Simulation summary

MS2 predicts that I substituting for Cl (site 3 of 4) in SrCl4 (P-1) (1/24 substitution) (remark: doubtful: it includes the strain energy of another functional's geometry) has a substitutional energy of -0.39 eV.